First-principles data

formula & system & functional & remark & result \\
\hline
Sn(NMe2)4 adsorbed on chlorinated rutile TiO2(110), with 2.6 terminal Cl and 2.6 bridging Cl per nm² & associative (non-dissociative) adsorption at 0.87 nm⁻² & r2SCAN+rVV10 & the gap nearly closes, so it's sensitive to the cell and method; a bond of the surface opens & surface preparation energy (distortion to the adsorption geometry) 1.36 eV; deformation energy of the adsorbate 0.61 eV; E_int between the deformed adsorbate and surface -3.16 eV; nonlocal dispersion contribution to the adsorption energy -0.60 eV \\
ZnMe2 adsorbed on bare Co(0001) & associative (non-dissociative) adsorption at 1.19 nm⁻² & r2SCAN+rVV10 & at best metastable, as a reacted form is lower in r2SCAN+rVV10 & surface preparation energy (distortion to the adsorption geometry) 0.48 eV; deformation energy of the adsorbate 1.40 eV; E_int between the deformed adsorbate and surface -2.95 eV; nonlocal dispersion contribution to the adsorption energy -0.38 eV \\
adsorption system of H2O on hydroxylated ZrO2(001) (monoclinic phase), 7.5 bridging OH nm^-2 & associative (non-dissociative) adsorption at 0.93 nm⁻² & r2SCAN+rVV10 & - & surface preparation energy (distortion to the adsorption geometry) 0.34 eV; deformation energy of the adsorbate 0.02 eV; E_int between the deformed adsorbate and surface -1.30 eV; nonlocal dispersion contribution to the adsorption energy -0.15 eV; ΔE_ZPE on adsorption 0.12 eV; maximum harmonic frequency of the adsorbate 3653 cm⁻¹ \\
NH3 adsorbed on TiN(111) terminated by a complete F layer on the sites of the next N layer & associative (non-dissociative) adsorption at 1.08 nm⁻² & r2SCAN+rVV10 & an idealized termination & surface preparation energy (distortion to the adsorption geometry) 0.04 eV; deformation energy of the adsorbate 0.00 eV; E_int between the deformed adsorbate and surface -0.20 eV; nonlocal dispersion contribution to the adsorption energy -0.10 eV; ΔE_ZPE on adsorption 0.03 eV; maximum harmonic frequency of the adsorbate 3589 cm⁻¹ \\
InMe3 adsorbed on Si(111), with one Cl on each top Si atom & coverage 0.87 per nm², intact & r2SCAN+rVV10 & at best metastable, as a reacted form is lower in r2SCAN+rVV10 & surface preparation energy (distortion to the adsorption geometry) 0.00 eV; deformation energy of the adsorbate 0.01 eV; E_int between the deformed adsorbate and surface -0.46 eV; nonlocal dispersion contribution to the adsorption energy -0.28 eV \\
nitrogen adatom on the bare monoclinic HfO2 (-111) facet & coverage of 0.76 × 10¹⁴ cm⁻² & r2SCAN+rVV10 & a bond of the surface opens & surface preparation energy (distortion to the adsorption geometry) 3.60 eV; E_int between the deformed adsorbate and surface -5.56 eV; nonlocal dispersion contribution to the adsorption energy -0.09 eV; ΔE_ZPE on adsorption 0.11 eV; maximum harmonic frequency of the adsorbate 1310 cm⁻¹ \\
EtSH adsorbed on α-cristobalite SiO2(101) with 4.9 single silanols per nm² & associative (non-dissociative) adsorption at 0.61 nm⁻² & r2SCAN+rVV10 & - & surface preparation energy (distortion to the adsorption geometry) 0.08 eV; deformation energy of the adsorbate 0.00 eV; E_int between the deformed adsorbate and surface -0.70 eV; nonlocal dispersion contribution to the adsorption energy -0.22 eV \\
atomic O adsorbed on hydroxylated α-Al2O3(0001), with 5.1 terminal OH and 5.1 bridging OH per nm² & coverage 0.73 per nm² & r2SCAN+rVV10 & a bond of the surface opens & surface preparation energy (distortion to the adsorption geometry) 3.17 eV; E_int between the deformed adsorbate and surface -5.06 eV; nonlocal dispersion contribution to the adsorption energy -0.13 eV; ΔE_ZPE on adsorption 0.10 eV; maximum harmonic frequency of the adsorbate 920 cm⁻¹ \\